First-principles data

- AlGaPAs [#160], superlattice with 1/1 periodicity: GW (G₀W₀@PBE) theoretical electronic band gap 2.1 eV
- Mg$_2$SSe [#26]: DFT-PBE atomic volume 25 Å^3/atom